Compound  Case  Functional  Density of states within about 0.2 eV of the Fermi level [states/eV per atom]
GaAuZr  (110) thin film, about 13 Å thick, with Tl for the outermost Ga  BEEF-vdW  0.642